First-principles data

Formula; Space group; System; Functional; Remark; Result
LaScBi2O6; R3; substitutional silicon on the bismuth site (Si_Bi) (site 2 of 2), on 1 of 6 sublattice sites; SCAN+rVV10; doubtful: it includes the strain energy of another functional's geometry; substitutional energy -4.08 eV
(100) RuIn3 surface; P4_2/mnm; 10.5-Å-thick slab; DFT (r2SCAN); -; specific surface energy 1.53 J/m²